Computed values

NbB (Pnma, #62) by r2SCAN → ρλ along the worst axis 22.7 ×10⁻¹⁶ Ω m²
Y₂ZrAg (P4/mmm, #123) by r2SCAN → calculated energy gap 0.00 eV
Sr₂Pt₇AlP₃ (I4̄m2, #119) by r2SCAN → density of states at the Fermi energy including spin-orbit interaction 0.31 per eV per atom
V3Fe2Pt3 (Immm) by r2SCAN → d(log moment)/d(log volume) 1.40, bulk modulus 187 GPa
Cs₂PaAt₆ (Fm3̄m, #225) by r2SCAN+rVV10 shifted to the HSE06 gap → long-wavelength index of refraction 1.96, electronic dielectric constant 3.85, 589 nm refractive index 2.02, Abbe number (νd) 24, optical absorption edge at 1 μm⁻¹ (direct transitions only) 4.16 eV, calculated offset of the absorption onset above the band gap 1.01 eV
Rb₂ZrH₆ (Ama2, #40) by r2SCAN → formation enthalpy -0.38 eV per atom
Ba2AuIn12 (P4/nbm) by r2SCAN → DOS(EF) 0.34 per eV per atom
BaHAsO4·H2O (Pbca) by r2SCAN → hole mass along the a-axis 5.8 m_0, b-axis hole mass mh,b 22 m_0
Zr₂Pd₂Bi (P4/mbm, #127) by r2SCAN → number of 4d electrons per zirconium atom in filled states 2.9, barycentre of the filled part of the Zr 4d band referenced to the Fermi energy -2.56 eV, number of 4d electrons per palladium atom in filled states 9.2, barycentre of the filled part of the Pd 4d band referenced to the Fermi energy -4.03 eV, number of 6s electrons per bismuth atom in filled states 1.7, barycentre of the filled part of the Bi 6s band referenced to the Fermi energy -11.75 eV
Sr₂In₃Bi₂ (C2/m, #12) by r2SCAN+rVV10 → small-sphere absorption in water over the 400–700 nm range 14 μm²/μm³, small-sphere absorption in water over the 700–1350 nm range 4.9 μm²/μm³
Rb₂Y₂HfSe₆ (C2/m, #12) by r2SCAN+rVV10 → b-axis hole mass mh,b 0.45 m_0, hole mass along the a-axis 0.49 m_0, out-of-plane hole effective mass (⊥ ab) 13 m_0
Y₃Mg₃Zn₂Al (P6̄2m, #189) by r2SCAN → number of 4d electrons per yttrium atom in filled states 2.4, barycentre of the filled part of the Y 4d band referenced to the Fermi energy -1.36 eV, number of 3d electrons per zinc atom in filled states 9.9, barycentre of the filled part of the Zn 3d band referenced to the Fermi energy -7.01 eV, number of 3p electrons per aluminum atom in filled states 3.3, barycentre of the filled part of the Al 3p band referenced to the Fermi energy -1.99 eV
Cs2SeCl2F4 (I4/mmm) by r2SCAN+rVV10 → electron effective mass mn* (density of states) 7.0 m_0, effective conduction band density of states (300 K) 4.6e+20 cm^-3, E_CB2 − E_CB1 1.64 eV, effective mass of holes 1.1 m_0, hole DOS mass mdh 11 m_0, VB effective density of states at 300 K 9.3e+20 cm^-3
Ca₂PdAu₃ (Pmm2, #25) by r2SCAN → modulus of elasticity in shear 15.5 GPa, modulus of elasticity in tension 43.1 GPa, Poisson ratio 0.39, crystallographic density Dx 9.73 g/cm3, bulk modulus 53.5 GPa, universal elastic anisotropy index 2.2
ScZrNiZn (F4̄3m, #216) by r2SCAN (remark: metallic, and in good metals electrons carry most of the heat) → B/G 2.73, vl 5.15 km s⁻¹, shear wave velocity 2.55 km s⁻¹, Debye sound velocity vD 2.87 km s⁻¹, θD 331 K, amorphous limit of the lattice thermal conductivity 0.86 W m-1 K-1
Tl₃Zn₂PdF₉ (P3̄m1, #164) by r2SCAN → formation enthalpy -2.12 eV per atom
Ca₂MnIr₄P₃ (P4̄m2, #115) by r2SCAN with spin–orbit coupling → MAE/V 6.24 MJ/m³, magnetocrystalline energy 6.3 meV per magnetic atom
Ta3MoGa2C2 (P3m1) by r2SCAN → elastic constant C11 334 GPa, elastic constant C12 111 GPa, elastic constant C13 167 GPa, elastic constant C33 313 GPa, elastic constant C44 157 GPa, elastic constant C14 1.6 GPa
S (C222₁, #20) by r2SCAN+rVV10 → modulus of elasticity in shear 7.3 GPa, modulus of elasticity in tension 18.0 GPa, Poisson ratio 0.24, crystallographic density Dx 2.15 g/cm3, bulk modulus 11.3 GPa, universal elastic anisotropy index 2.5; vs experiment: S (Fddd): Young's modulus = 19.4 GPa; S (amorphous, glassy): shear modulus = 2.1 GPa (273 K), Poisson's ratio = 0.379 (273 K); S (orthorhombic, Fddd): bulk modulus = 7.7 GPa; S (rhombic α, Fddd): density = 2.07 g/cm³ (293 K)
C₁₄H₁₄IN₃O₂ (P1̄, #2) by r2SCAN+rVV10 → number of 2p electrons per carbon atom in filled states 2.8, occupied C 2p band center relative to the valence band maximum -5.07 eV, number of 1s electrons per hydrogen atom in filled states 0.7, occupied H 1s band center relative to the valence band maximum -5.55 eV, number of 2p electrons per oxygen atom in filled states 4.2, occupied O 2p band center relative to the valence band maximum -4.27 eV
CuSnSb (P3m1, #156) by r2SCAN+rVV10 → cell volume per atom 22.6 A^3/atom
V5Ge2B (I4/mcm) by r2SCAN → Vzz(Ge) 7.61 ×10²¹ V/m², ηQ(Ge) 0.10, magnitude of CQ(Ge) 36.1 MHz, Ge NQR frequency ν_NQR (highest line) 6.01 MHz, Vzz(B) 1.15 ×10²¹ V/m², ηQ(B) 0.00
Y3Zn3Al2 (Cmcm) by r2SCAN → elastic constant C11 123 GPa, elastic constant C12 69.5 GPa, elastic constant C13 34.2 GPa, elastic constant C22 97.7 GPa, elastic constant C23 51.5 GPa, elastic constant C33 129 GPa
La₄CuAu (Pnma, #62) by r2SCAN → mean La Bader volume 28.4 Å³, mean Cu Bader volume 27.3 Å³, mean Au Bader volume 34.4 Å³